Calculated properties

With RPBE, we obtain for an interstitial H atom (H_i) in 2H-MoS2 (P63/mmc) (2H phase, experimental lattice parameters, 0 charge state, Cs symmetry) a hydrogen–sulfur bond distance in the defect center of 1.416 Å.